We ran PBEsol on HSE06 geometries on the model's 26 Si atoms bonded to four O in the amorphous SiO2 in a stack of SiO2 on Si(001) (model 3) (remark: atoms' shifts narrowly missed their lab check; one small model of the interface; the frozen core made Si's shifts 12% too large in test molecules; includes this model's interface dipole) and found that its mean initial-state Si 2p binding energy shift relative to the average in the Si interior is 1.55 eV, its lower end of the range of initial-state Si 2p binding energy shifts from the average line inside the Si is 1.06 eV and its highest Si 2p core-level binding-energy shift without final-state effects, measured from the mean line inside the silicon is 1.90 eV.